Crystal & Symmetry & Method & Remark & Energy of mixing from USSe and ZrSSe in the Pnma structure [meV/atom] \\
\hline
ZrUS$_2$Se$_2$ & Pmn2$_1$, orthorhombic & rev-vdW-DF2 & doubtful: it includes the strain energy of another functional's geometry & 33.73 \\
ZrU$_3$S$_4$Se$_4$ & Pm, monoclinic & HSE12s & doubtful: it includes the strain energy of another functional's geometry & 12.08 \\